clean Ru(0001), surface Ru atom (bonded to 9 Ru, and to C of the adsorbate; 0.1 Å above the adsorbate-free surface's top heavy atom) beside reacted EtI (split into C2H5 (on Ru) and I (on Ru)), coverage 0.99 per nm²
functional: PBEsol ΔSCF on r2SCAN+rVV10 geometries
remark: its lab check passed, but had no case like this; other products may be lower
Ru 3d5/2 core-level binding energy relative to EF (calibrated against one experimental peak): 279.70 eV
Ru 3d5/2 chemical shift referenced to the substrate's own Ru 3d5/2 line: -0.29 eV